DFT results

compound & symmetry & theory & remark & orientationally averaged effective hole mass (harmonic average) [m0] \\
\hline
Na2BaBe2F8 & R-3m & HSE06 hybrid DFT & doubtful & 7.963 \\